| crystal | space group | theory | result |
|---|---|---|---|
| SrPtBi<sub>2</sub> | Cmcm | r2SCAN+rVV10 | reflectivity (450 nm) 43 %; reflectivity (550 nm) 45 %; reflectivity (633 nm) 49 %; reflectivity (650 nm) 50 % |
| Zr2AuGe2 | P4/mbm | r2SCAN | worst-axis ρ<sub>0λ</sub> 46.9 ×10⁻¹⁶ Ω m² |